Calculated properties

Task: estimate the harmonic transition-state theory on RPBE//rev-vdW-DF2 result for the reaction Ru(chd)(CO)3* → Ru(chd)(CO)2* + CO* on Ru(0001) precovered with 1.3 chd per nm² (1.59 nm² cell, chd: 1,3-cyclohexadiene) (remark: the search may have missed a lower arrangement of the layer; may be too fast, as any rise to the separated fragments isn't counted).
Answer: log10 k_fwd (s⁻¹) at 200 °C 11.5, log10 k_fwd (s⁻¹) at 300 °C 11.9, log10 k_fwd (s⁻¹) at 400 °C 12.2 and log10(s_r) at 300 °C, with s_r the reactive sticking coefficient without blocking by the layer -1.6

Q: What does harmonic transition-state theory on rev-vdW-DF2 give for the reaction Mo(acac)* → Mo(CH3C(O)CHC(CH2)O)* + H* on Mo(321) (acac: acetylacetonate) (remark: this method missed its lab check on barriers)?
A: The log10 k_fwd (s⁻¹) at 200 °C is 8.5, the log10 k_fwd (s⁻¹) at 300 °C is 9.2, the log10 k_fwd (s⁻¹) at 400 °C is 9.7 and the log₁₀(k_−1/s⁻¹), reverse step, per site with θ = 1 for each reacting adsorbate, T = 300 °C is 2.4.